Calculated properties

Compound & Symmetry & Theory & Remark & Result \\
\hline
K$_{2}$TeBr$_{4}$ & I4/mmm & PET-MAD-S 1.6 (machine-learned potential) & - & isotropic shear modulus μ (Hill approximation) 6.21 GPa; E$_{Hill}$ 15.88 GPa; elastic modulus C$_{11}$ 28.57 GPa; elastic modulus C$_{12}$ 7.37 GPa; elastic modulus C$_{13}$ 4.47 GPa; elastic modulus C$_{33}$ 20.09 GPa \\
Pt$_{3}$Rh$_{2}$V$_{3}$ & Pm & MACE-MPA-0 (machine-learned potential) & - & isotropic shear modulus μ (Hill approximation) 90.87 GPa; E$_{Hill}$ 239.9 GPa; highest Γ-point phonon frequency of the simulation cell 202.7 cm⁻¹; E$_{mix}$ (ref. V$_{3}$Rh$_{5}$ and V$_{3}$Pt$_{5}$, both Amm2) -30.43 meV atom⁻¹; Poisson's ratio (Voigt–Reuss–Hill average) 0.320; v$_{L}$ (polycrystal) 4.999 km s⁻¹ \\
Ta2W9Mo & P-3m1 & PET-MAD-S 1.6 (machine-learned potential) & - & isotropic shear modulus μ (Hill approximation) 109.8 GPa; E$_{Hill}$ 281.6 GPa; elastic modulus C$_{11}$ 362.4 GPa; elastic modulus C$_{12}$ 141.9 GPa; elastic modulus C$_{13}$ 143.0 GPa; elastic modulus C$_{33}$ 357.6 GPa \\
W4Co8NiPt3 & I4/mmm & MACE-MPA-0 (machine-learned potential) & - & isotropic shear modulus μ (Hill approximation) 144.4 GPa; E$_{Hill}$ 366.3 GPa; highest Γ-point phonon frequency of the simulation cell 260.4 cm⁻¹; E$_{mix}$ (ref. WCo$_{2}$Pt and WCo$_{2}$Ni, both P4/mmm) 4.983 meV atom⁻¹; Poisson's ratio (Voigt–Reuss–Hill average) 0.268; v$_{L}$ (polycrystal) 5.499 km s⁻¹ \\
Sr2In2Al & C2/m & MACE-MPA-0 (machine-learned potential) & - & isotropic shear modulus μ (Hill approximation) 18.47 GPa; E$_{Hill}$ 46.25 GPa; Poisson's ratio (Voigt–Reuss–Hill average) 0.252; v$_{L}$ (polycrystal) 3.476 km s⁻¹; speed of sound (shear waves, polycrystal) 2.002 km s⁻¹; θ$_{D}$ from elastic constants 210.4 K \\
PdCa$_{4}$N$_{2}$ & Cmcm & PET-OMAD-S (machine-learned potential) & - & isotropic shear modulus μ (Hill approximation) 32.39 GPa; E$_{Hill}$ 83.20 GPa; Poisson's ratio (Voigt–Reuss–Hill average) 0.284 \\
Mo$_{4}$NbTa$_{3}$ & Im$\bar{3}$m & DFT (PBEsol) & doubtful & isotropic shear modulus μ (Hill approximation) 94.90 GPa; E$_{Hill}$ 252.2 GPa; elastic modulus C$_{11}$ 420.5 GPa; Poisson's ratio (Voigt–Reuss–Hill average) 0.329; v$_{L}$ (polycrystal) 5.352 km s⁻¹; speed of sound (shear waves, polycrystal) 2.704 km s⁻¹ \\
Ni$_{2}$Pt$_{3}$Co$_{2}$ & R3m & PET-OMat-S (machine-learned potential) & - & isotropic shear modulus μ (Hill approximation) 87.29 GPa; E$_{Hill}$ 230.3 GPa; elastic modulus C$_{11}$ 373.2 GPa; elastic modulus C$_{12}$ 157.4 GPa; elastic modulus C$_{13}$ 128.5 GPa; elastic modulus C$_{33}$ 341.2 GPa \\
Cu$_{4}$Ni$_{4}$Pd & I4/mmm & MACE-MPA-0 (machine-learned potential) & - & isotropic shear modulus μ (Hill approximation) 65.89 GPa; E$_{Hill}$ 173.7 GPa; elastic modulus C$_{11}$ 264.2 GPa; elastic modulus C$_{12}$ 78.89 GPa; elastic modulus C$_{13}$ 137.6 GPa; elastic modulus C$_{33}$ 195.8 GPa \\
MoNbCr$_{2}$N$_{4}$ & P3m1 & MACE-MPA-0 (machine-learned potential) & - & isotropic shear modulus μ (Hill approximation) 144.6 GPa; E$_{Hill}$ 379.5 GPa; elastic modulus C$_{11}$ 512.9 GPa; elastic modulus C$_{12}$ 218.6 GPa; elastic modulus C$_{13}$ 227.6 GPa; elastic modulus C$_{33}$ 674.0 GPa \\
Ag$_{3}$K$_{3}$As$_{2}$ & R$\bar{3}$m & HSE06 hybrid DFT & - & isotropic shear modulus μ (Hill approximation) 10.41 GPa; E$_{Hill}$ 27.21 GPa; elastic modulus C$_{11}$ 40.59 GPa; elastic modulus C$_{12}$ 11.40 GPa; elastic modulus C$_{13}$ 15.78 GPa; elastic modulus C$_{33}$ 45.88 GPa \\
Pt$_{2}$Fe$_{2}$V & C2/m & SevenNet-l3i5 (machine-learned potential) & doubtful: it relaxed to a cell whose proportions differ from the given one's by over 8% & isotropic shear modulus μ (Hill approximation) 49.14 GPa; E$_{Hill}$ 136.8 GPa; Poisson's ratio (Voigt–Reuss–Hill average) 0.393; v$_{L}$ (polycrystal) 4.465 km s⁻¹; speed of sound (shear waves, polycrystal) 1.878 km s⁻¹; θ$_{D}$ from elastic constants 267.7 K \\